the gas-phase dissociative ionization e⁻ + SOF3 → SOF2 + F⁺ + 2 e⁻ | B2GP-PLYP-D3(BJ)//ωB97X-D3(BJ) (remark: not checked against measurements) | thermochemical threshold energy at 0 K 18.24 eV
gas-phase dissociative ionization e⁻ + B(SMe)3 → B(SMe)2 + SMe⁺ + 2 e⁻ | B2GP-PLYP-D3(BJ)//ωB97X-D3(BJ) (remark: not checked against measurements) | thermochemical threshold energy at 0 K 13.32 eV
S⁺ fragment ion production via e⁻ + PbS2 → PbS + S⁺ + 2e⁻ in the gas phase | PBE0-D3(BJ)//ωB97X-D3(BJ) (remark: not checked against measurements) | thermochemical threshold energy at 0 K 12.27 eV
gas-phase dissociative ionization e⁻ + CNMe → NMe + C⁺ + 2 e⁻, parent molecule: methyl isocyanide | ωB97M-V//ωB97X-D3(BJ) | thermochemical threshold energy at 0 K 20.10 eV
Cl⁺ fragment ion production via e⁻ + ZrCl2I → ZrClI + Cl⁺ + 2e⁻ in the gas phase | B2GP-PLYP-D3(BJ)//ωB97X-D3(BJ) (remark: not checked against measurements) | thermochemical threshold energy at 0 K 18.15 eV
dissociative electron capture by gaseous MoSF to give MoS + F⁻ | PBE0-D3(BJ)//ωB97X-D3(BJ) (remark: not checked against measurements) | thermochemical threshold energy at 0 K 2.26 eV
gas-phase ion-pair formation e⁻ + GaMe2(NMe3) → GaMe(NMe3)⁺ + CH3⁻ + e⁻ | r2SCAN-D4//ωB97X-D3(BJ) (remark: not checked against measurements) | thermochemical threshold energy at 0 K 8.04 eV
gas-phase dissociative electron attachment e⁻ + SnMeEt → SnMe + C2H5⁻ | PBE0-D3(BJ)//ωB97X-D3(BJ) (remark: not checked against measurements) | thermochemical threshold energy at 0 K 2.47 eV
gas-phase dissociative electron attachment e⁻ + AlMe2F → AlMeF + CH3⁻ | r2SCAN-D4//ωB97X-D3(BJ) (remark: not checked against measurements) | thermochemical threshold energy at 0 K 3.41 eV
Br⁺ fragment ion production via e⁻ + InH2Br → InH2 + Br⁺ + 2e⁻ in the gas phase | r2SCAN-D4//ωB97X-D3(BJ) (remark: not checked against measurements) | thermochemical threshold energy at 0 K 15.49 eV
gas-phase dissociative electron attachment e⁻ + HNsBu2 → CH3CHNHCH(CH3)CH2CH3 + C2H5⁻, parent molecule: di-sec-butylamine | B2GP-PLYP-D3(BJ)//ωB97X-D3(BJ) (remark: not checked against measurements) | thermochemical threshold energy at 0 K 3.57 eV
gas-phase dissociative ionization e⁻ + GaMe2(tBu) → GaMe(tBu)⁺ + CH3 + 2 e⁻ | PBE0-D3(BJ)//ωB97X-D3(BJ) (remark: not checked against measurements) | thermochemical threshold energy at 0 K 8.79 eV
the gas-phase dissociative electron attachment e⁻ + GeH2MeCl → GeH2Me + Cl⁻ | PBE0-D3(BJ)//ωB97X-D3(BJ) (remark: not checked against measurements) | thermochemical threshold energy at 0 K 0.69 eV
gas-phase dissociative electron attachment e⁻ + Zr(MeCp) → Zr + MeCp⁻ | CCSD(T)//ωB97X-D3(BJ) (remark: not checked against measurements; a ground state's spin is unsure; an atom's spin-orbit lowering may be too small) | thermochemical threshold energy at 0 K 2.32 eV
dissociative electron capture by gaseous Si(CF3)Cl to give Si(CF3) + Cl⁻ | ωB97M-V//ωB97X-D3(BJ) (remark: not checked against measurements) | thermochemical threshold energy at 0 K 1.00 eV
gas-phase ion-pair formation e⁻ + SnMeF2 → SnF2⁻ + CH3⁺ + e⁻ | CCSD(T)//ωB97X-D3(BJ) (remark: not checked against measurements) | thermochemical threshold energy at 0 K 9.47 eV
ion-pair production in the gas phase (e + IrCl3(NH2) → IrCl2(NH2)⁺ + Cl⁻ + e) | B2GP-PLYP-D3(BJ)//ωB97X-D3(BJ) (remark: not checked against measurements; spin-contaminated) | thermochemical threshold energy at 0 K 7.21 eV
gas-phase dissociative electron attachment e⁻ + SnH3(SiMe3) → SnH3 + SiMe3⁻ | ωB97M-V//ωB97X-D3(BJ) (remark: not checked against measurements) | thermochemical threshold energy at 0 K 2.06 eV
gas-phase ion-pair formation e⁻ + SnMe3(NEt2) → SnMe2(NEt2)⁺ + CH3⁻ + e⁻ | r2SCAN-D4//ωB97X-D3(BJ) (remark: not checked against measurements) | thermochemical threshold energy at 0 K 8.60 eV
gas-phase dissociative electron attachment e⁻ + WCp2H2 → WCpH2 + Cp⁻ | ωB97M-V//ωB97X-D3(BJ) (remark: not checked against measurements; a ground state's spin is unsure) | thermochemical threshold energy at 0 K 3.59 eV
gas-phase ion-pair formation e⁻ + TiCl(OMe)3 → TiCl(OMe)2⁺ + OCH3⁻ + e⁻ | B2GP-PLYP-D3(BJ)//ωB97X-D3(BJ) (remark: not checked against measurements) | thermochemical threshold energy at 0 K 9.81 eV
the gas-phase dissociative electron attachment e⁻ + dmamp → CH2NMe2⁻ + Me2CO, parent molecule: 1-dimethylamino-2-methyl-2-propoxyl radical | B2GP-PLYP-D3(BJ)//ωB97X-D3(BJ) (remark: not checked against measurements) | thermochemical threshold energy at 0 K -0.08 eV
the gas-phase dissociative ionization e⁻ + Si(tBu)F3 → SiF3 + tBu⁺ + 2 e⁻ | ωB97M-V//ωB97X-D3(BJ) (remark: not checked against measurements) | thermochemical threshold energy at 0 K 10.60 eV
gas-phase ion-pair formation e⁻ + iPrNH2 → iPr⁺ + NH2⁻ + e⁻, parent molecule: isopropylamine | r2SCAN-D4//ωB97X-D3(BJ) (remark: not checked against measurements) | thermochemical threshold energy at 0 K 10.11 eV
gas-phase ion-pair formation e⁻ + Rh(MeCp)(CO) → Rh(CO)⁺ + MeCp⁻ + e⁻ | PBE0-D3(BJ)//ωB97X-D3(BJ) (remark: not checked against measurements; a ground state's spin is unsure) | thermochemical threshold energy at 0 K 9.15 eV
the gas-phase dissociative ionization e⁻ + NiO(OH) → Ni(OH) + O⁺ + 2 e⁻ | r2SCAN-D4//ωB97X-D3(BJ) (remark: not checked against measurements) | thermochemical threshold energy at 0 K 18.09 eV
gas-phase dissociative electron attachment e⁻ + PH2(NHMe) → PH2 + NHMe⁻ | r2SCAN-D4//ωB97X-D3(BJ) (remark: not checked against measurements) | thermochemical threshold energy at 0 K 2.50 eV
gas-phase dissociative electron attachment e⁻ + RuCp(SiH3)(CO) → RuCp(CO) + SiH3⁻ | ωB97M-V//ωB97X-D3(BJ) (remark: not checked against measurements) | thermochemical threshold energy at 0 K 2.02 eV
gas-phase dissociative ionization e⁻ + tBu-amd → CH3C(N)NC(CH3)3⁺ (rearranged) + tBu + 2 e⁻, parent molecule: the neutral radical of the N,N'-di-tert-butylacetamidinato ligand | B2GP-PLYP-D3(BJ)//ωB97X-D3(BJ) (remark: not checked against measurements) | thermochemical threshold energy at 0 K 8.44 eV
dissociative electron capture by gaseous SnF4(OH2) to give SnF3(OH2) + F⁻ | PBE0-D3(BJ)//ωB97X-D3(BJ) (remark: not checked against measurements) | thermochemical threshold energy at 0 K 1.32 eV
the gas-phase ion-pair formation e⁻ + HfCl3(OEt) → HfCl2(OEt)⁺ + Cl⁻ + e⁻ | PBE0-D3(BJ)//ωB97X-D3(BJ) (remark: not checked against measurements) | thermochemical threshold energy at 0 K 8.74 eV
dissociative electron capture by gaseous C2F2 to give C2F + F⁻, parent molecule: difluoroacetylene | CCSD(T)//ωB97X-D3(BJ) (remark: not checked against measurements) | thermochemical threshold energy at 0 K 2.01 eV